First-principles data

Si3Ge (P-4m2) with B on 3.12% of the Ge sites (3.8×10²⁰ cm⁻³), ordered alloy, periodic array of neutral dopants, at the undoped r2SCAN lattice, no spin-orbit coupling by TASK on r2SCAN geometries (remark: the same calculation in HSE06 missed its lab check) => hole conductivity effective mass 0.296 mₑ, unscreened Drude plasma energy 1.32 eV
a free-standing (211) film of 5 cation layers cut from antipolar orthorhombic (Pbca) HfO2, indexed on a 10.0 × 5.2 × 5.0 Å cell, at -1.5% biaxial strain, bare by r2SCAN+rVV10 (remark: not checked against measurements; the k-mesh can miss a band edge) => EA (bulk band edge, mean of both faces) 2.86 eV